Simulation summary

[DFT-HSE06] YAG (Y₃Al₅O₁₂), substitutional Li impurity at the Y site, with the pure elements as reservoirs (remark: a hybrid suits this metal reservoir poorly; not checked against measurements): formation energy with Fermi level in mid gap = 6.51 eV, most stable charge with Fermi level in mid gap = -2 e, formation energy with Fermi level at valence band top (charge +4) = 8.36 eV, formation energy with Fermi level at valence band top (charge +1) = 9.42 eV, formation energy with Fermi level at valence band top (charge 0) = 10.02 eV, formation energy with Fermi level at valence band top (charge -1) = 11.24 eV
[rev-vdW-DF2 with HSE06 band edges] rhombohedral YOF (space group R-3m), interstitial Li, with the pure elements as reservoirs (remark: a lower state may be missing; not checked against measurements): formation energy with Fermi level in mid gap = -0.44 eV, most stable charge with Fermi level in mid gap = 1 e
[rev-vdW-DF2 with HSE06 band edges] ferroelectric LiNbO3 (space group R3c), Sr on Nb's site, with the pure elements as reservoirs (remark: not converged with the cell's size; not checked against measurements): formation energy with Fermi level in mid gap = 4.95 eV, most stable charge with Fermi level in mid gap = -3 e
[rev-vdW-DF2 with HSE06 band edges] Al₄Sb₃As (space group #215), substitutional I impurity at the Sb site, an ordered alloy, with the pure elements as reservoirs (remark: not checked against measurements): formation energy with Fermi level in mid gap = 1.11 eV, most stable charge with Fermi level in mid gap = 2 e
[rev-vdW-DF2 with HSE06 band edges] magnesium zinc oxide (MgZnO₂) (space group #26), substitutional K impurity at the Zn site, an ordered alloy, with the pure elements as reservoirs (remark: not converged with the cell's size; not checked against measurements): formation energy with Fermi level in mid gap = 2.72 eV, most stable charge with Fermi level in mid gap = -1 e
[rev-vdW-DF2 with HSE06 band edges] Al₇BN₈ (space group #8), substitutional Cr impurity at the Al site, an ordered alloy, on the 4b site with 4 N neighbours at a mean 1.90 Å, with the pure elements as reservoirs (remark: not checked against measurements): formation energy with Fermi level in mid gap = 2.92 eV, most stable charge with Fermi level in mid gap = 1 e
[DFT-HSE06] B1 PbSe, substitutional F impurity at the Se site, with the pure elements as reservoirs (remark: not checked against measurements): formation energy with Fermi level in mid gap = -1.90 eV, most stable charge with Fermi level in mid gap = 1 e, formation energy with Fermi level at valence band top (charge +1) = -2.26 eV
[rev-vdW-DF2 with HSE06 band edges] MgZn7Se8 (space group F-43m), Sc on Zn's site, an ordered alloy, on the 4b site with 4 Se neighbours at a mean 2.47 Å, with the pure elements as reservoirs (remark: not checked against measurements): formation energy with Fermi level in mid gap = -1.58 eV, most stable charge with Fermi level in mid gap = 1 e
[rev-vdW-DF2 with HSE06 band edges] antiferroelectric PbZrO₃, substitutional Mo impurity at the Zr site, with the pure elements as reservoirs (remark: not checked against measurements): formation energy with Fermi level in mid gap = 4.30 eV, most stable charge with Fermi level in mid gap = 2 e
[rev-vdW-DF2 with HSE06 band edges] gallium aluminum phosphide (GaAl₃P₄) (space group #215), substitutional C impurity at the Ga site, an ordered alloy, with the pure elements as reservoirs (remark: not checked against measurements): formation energy with Fermi level in mid gap = 4.04 eV, most stable charge with Fermi level in mid gap = 1 e
[r2SCAN with HSE06 band edges] cubic ZnS, interstitial Ag, with the pure elements as reservoirs (remark: a lower state may be missing; not checked against measurements): formation energy with Fermi level in mid gap = 2.37 eV, most stable charge with Fermi level in mid gap = 1 e
[DFT-HSE06] MgAl2O4 spinel (space group Fd-3m), Nb on Al's site, with the pure elements as reservoirs (remark: a hybrid suits this metal reservoir poorly; not checked against measurements): formation energy with Fermi level in mid gap = 2.91 eV, most stable charge with Fermi level in mid gap = 1 e, formation energy with Fermi level at valence band top (charge +2) = -3.96 eV, formation energy with Fermi level at valence band top (charge +1) = -0.68 eV, formation energy with Fermi level at valence band top (charge 0) = 3.83 eV, formation energy with Fermi level at valence band top (charge -1) = 9.57 eV
[DFT-HSE06] InAl3P4 (space group P-43m), vanadium (V, which isn't a vacancy) on In's site, an ordered alloy, with the pure elements as reservoirs (remark: a hybrid suits this metal reservoir poorly; not checked against measurements): formation energy with Fermi level in mid gap = -0.23 eV, most stable charge with Fermi level in mid gap = 0.00 e, formation energy with Fermi level at valence band top (charge 0) = -0.23 eV, formation energy with Fermi level at valence band top (charge -1) = 1.66 eV
[rev-vdW-DF2 with HSE06 band edges] gallium aluminum phosphide (Ga₃AlP₄) (space group #215), interstitial Zn, an ordered alloy, with the pure elements as reservoirs (remark: a lower state may be missing; the guest may have taken a host atom's site; not checked against measurements): formation energy with Fermi level in mid gap = 2.58 eV, most stable charge with Fermi level in mid gap = 0.00 e
[rev-vdW-DF2 with HSE06 band edges] InAlP2 (space group P-4m2), Zr on In's site, with the pure elements as reservoirs (remark: not checked against measurements): formation energy with Fermi level in mid gap = -0.14 eV, most stable charge with Fermi level in mid gap = 1 e
[r2SCAN+rVV10 with HSE06 band edges] indium aluminum arsenide (In₃AlAs₄) (space group #215), interstitial Fe, an ordered alloy, with the pure elements as reservoirs (remark: a lower state may be missing; not checked against measurements): formation energy with Fermi level in mid gap = 1.83 eV, most stable charge with Fermi level in mid gap = 2 e
[rev-vdW-DF2 with HSE06 band edges] orthorhombic SrBi₂Ta₂O₉ (space group #36), substitutional In impurity at the Ta site, with the pure elements as reservoirs (remark: not checked against measurements): formation energy with Fermi level in mid gap = 6.74 eV, most stable charge with Fermi level in mid gap = -2 e
[r2SCAN with HSE06 band edges] magnesium zinc selenide (MgZn₃Se₄) (space group #215), interstitial Cu, an ordered alloy, with the pure elements as reservoirs (remark: a lower state may be missing; not checked against measurements): formation energy with Fermi level in mid gap = 1.14 eV, most stable charge with Fermi level in mid gap = 1 e
[rev-vdW-DF2 with HSE06 band edges] BiSbTe3 (space group P2/m), Au on Sb's site, an ordered alloy, with the pure elements as reservoirs (remark: an unsure finite-size correction; not checked against measurements): formation energy with Fermi level in mid gap = 0.63 eV, most stable charge with Fermi level in mid gap = -2 e
[r2SCAN with HSE06 band edges] rhombohedral BaTiO3 (space group R3m), Ir on Ba's site, with the pure elements as reservoirs (remark: not checked against measurements): formation energy with Fermi level in mid gap = 8.32 eV, most stable charge with Fermi level in mid gap = 1 e
[r2SCAN+rVV10 with HSE06 band edges] α-GeSe (space group Pnma), Sc on Ge's site, with the pure elements as reservoirs (remark: not checked against measurements): formation energy with Fermi level in mid gap = -2.74 eV, most stable charge with Fermi level in mid gap = 1 e
[rev-vdW-DF2 with HSE06 band edges] ferroelectric LiTaO₃, substitutional Cd impurity at the Li site, with the pure elements as reservoirs (remark: not checked against measurements): formation energy with Fermi level in mid gap = 2.34 eV, most stable charge with Fermi level in mid gap = 1 e
[r2SCAN+rVV10 with HSE06 band edges] MgZnSe2 (space group P-4m2), Al on Zn's site, an ordered alloy, with the pure elements as reservoirs (remark: not checked against measurements): formation energy with Fermi level in mid gap = -0.53 eV, most stable charge with Fermi level in mid gap = 1 e
[rev-vdW-DF2 with HSE06 band edges] As₂Se₃ (space group #12), substitutional Pb impurity at the As site, on the 4i site with 3 Se neighbours at a mean 2.47 Å, with the pure elements as reservoirs (remark: not checked against measurements): formation energy with Fermi level in mid gap = -0.47 eV, most stable charge with Fermi level in mid gap = -1 e